Crystal, Space group, System, Theory, Remark, Result
Na2SeO3, P21/c, -, r2SCAN, -, electron Fröhlich coupling constant 4.70; electron polaron binding energy 232 meV; Fröhlich polaron coupling constant for holes 5.70; mean LO phonon frequency ωLO 46 meV
Zn3Al2Te6, R3, -, r2SCAN+rVV10 and r2SCAN, -, frequency ω of the strongest infrared-active mode 296 1/cm; integrated molar absorption coefficient of the strongest IR band 882 km/mol; total infrared intensity 2268 km/mol; highest LO frequency of the IR-active modes 324 1/cm
BiInSe2, "C2/m, #12", -, r2SCAN + SOC, "The undoped crystal's own electrons and holes change the coefficient by 10 μV/K or more up to 10²⁰ per cm³ at 300 K, up to 10²⁰ at 600 K and up to 10²⁰ at 900 K, and the second set's often at heavier doping and lower temperature too. Those values hang on the overlap, and on giving electrons and holes the same relaxation time. r2SCAN can close a real gap. HSE06 gives these bands no gap", undoped σ/τ along the least conducting axis at 300 K 5.9 ×10¹⁸ per Ω m s; undoped σ/τ along the least conducting axis at 600 K 6.1 ×10¹⁸ per Ω m s; undoped σ/τ along the least conducting axis at 900 K 6.4 ×10¹⁸ per Ω m s
L12 FePt3, -, -, r2SCAN, -, highest phonon frequency ω_max 220 1/cm; first moment of the normalized phonon density of states 135 1/cm; Debye temperature from the mean lattice vibrational frequency 259 K; widest gap in the phonon density of states 0 1/cm; vibrational zero-point energy 25.1 meV per atom; specific heat cv at 298 K 0.150 J/(g K)
AuBi2GdO6, "P2/m, #10", at 600 K, r2SCAN, -, "κph 2.8 W m-1 K-1; phonon thermal conductivity of the isotopically pure crystal 2.8 W m-1 K-1; lattice thermal conductivity κL for 100 nm grains 2.2 W m-1 K-1; lattice thermal diffusivity (D_lat) 1.1 mm²/s; constant-volume volumetric heat capacity ρc_v 2.61 MJ/(m³ K); anharmonic linewidth/frequency (heat-capacity-weighted, %) 7.2"
LaO6SbSr2, "Pn-3, #201", -, r2SCAN, has imaginary modes; without LO-TO splitting, maximum zone-center phonon frequency (no LO-TO splitting) 726 1/cm
Sr4Bi6O19, I23, electrons, r2SCAN + SOC, "The undoped crystal's own electrons and holes change the coefficient by 10 μV/K or more up to 10¹⁹ per cm³ at 900 K, and the second set's often at heavier doping and lower temperature too. Those values hang on the gap, and on giving electrons and holes the same relaxation time. r2SCAN usually makes a gap too narrow. HSE06 gives these bands a gap of 1.57 eV", "Seebeck coefficient (1e+18 cm⁻³ doping, 300 K) -371 uV/K; Seebeck coefficient (1e+19 cm⁻³ doping, 300 K) -184 uV/K; Seebeck coefficient (1e+20 cm⁻³ doping, 300 K) -55 uV/K"
Cu2MgSiTe4, "I-42m, #121", -, r2SCAN+rVV10, -, mean on-site interatomic force constant (IFC) for Cu 69 N/m; mean on-site interatomic force constant (IFC) for Mg 78 N/m; mean on-site interatomic force constant (IFC) for Si 174 N/m; mean on-site interatomic force constant (IFC) for Te 128 N/m
CrCu2InO4, "P-3m1, #164", at 600 K, r2SCAN+U, -, heat-carrier mean free path (median) 79 nm; thermal-conductivity-weighted median phonon group velocity 3.3 km/s; τ_median of heat-conducting phonons 20 ps
tetragonal barium peroxide, "I4/mmm, #139", -, r2SCAN, -, slope of the CB edge energy vs. temperature at T = 300 K in a fixed cell 0.32 meV/K; zero-point shift ΔE_CBM excluding lattice expansion -52 meV; electron–phonon renormalisation of the conduction band minimum at 300 K with fixed lattice parameters 26 meV
PtSnSe4, C2/m, -, HSE06, -, electronic dielectric constant 11.5; refractive index n 3.39; Δn 0.701; reflectance R (hν < Eg) 0.296; electronic dipole polarizability 26.5 Å³ per formula unit
Zr2(PO4)2(SO4), Cc, -, r2SCAN, signs depend on the cell's orientation, piezo constant e31 0.00 C m⁻²; piezo constant e32 -0.04 C m⁻²; piezo constant e33 -0.02 C m⁻²; piezo constant e35 0.06 C m⁻²
CuHfS3Tl, "Cmcm, #63", at 300 K, r2SCAN, -, heat-carrier mean free path (median) 6.2 nm; thermal-conductivity-weighted median phonon group velocity 1.9 km/s; τ_median of heat-conducting phonons 2.9 ps
h-BN-type magnesium oxide, -, holes, HSE06 + SOC, -, "Seebeck coefficient (1e+18 cm⁻³ doping, 300 K) 514 uV/K; Seebeck coefficient (1e+19 cm⁻³ doping, 300 K) 318 uV/K; Seebeck coefficient (1e+20 cm⁻³ doping, 300 K) 141 uV/K; Seebeck coefficient (1e+21 cm⁻³ doping, 300 K) 44 uV/K"
SrAl2O4 (strontium aluminate), "P21, #4", -, r2SCAN, -, specific heat cv at 298 K 0.591 J/(g K)
Cu2ScAlO4, P-3m1, -, r2SCAN, -, "root mean square atomic displacement (Cu, ∥ c, 298 K) 0.060 angstrom; rms thermal displacement of Cu atoms normal to the c axis at 298 K 0.124 angstrom; root mean square atomic displacement (Sc, ∥ c, 298 K) 0.105 angstrom; rms thermal displacement of Sc atoms normal to the c axis at 298 K 0.058 angstrom; root mean square atomic displacement (Al, ∥ c, 298 K) 0.069 angstrom; rms thermal displacement of Al atoms normal to the c axis at 298 K 0.066 angstrom"